compound	system	theory	remark	free energy of the sixth intermediate, an adduct, with respect to the isolated reactants at 25 °C [kJ/mol]	Gibbs energy of the seventh transition state relative to the separated reactants (Si-N breaks, 25 °C) [kJ/mol]	free energy of the product complex with respect to the isolated reactants at 25 °C [kJ/mol]
the aqueous cleavage of the Si-N bond of Si(NH2)3-N(SiH3)2 (a cluster model of silicon nitride) by water (helped by HF)	3 further explicit waters, etchant at 1 mol/L, associative path	LC-ωPBE-D3(BJ)/SMD//B3LYP-D4	this method missed its lab check	-19.2	-9.2	-80.4
aqueous cleavage of the Si-N bond of Si(NH2)2F-NHSiH3 (a cluster model of silicon nitride) by water (helped by NH4⁺)	extra explicit waters: 3, etchant: 1 M, mechanism: associative	PBE0-D3(BJ)/SMD//B3LYP-D4	this method missed its lab check	-42.7	-21.0	-61.8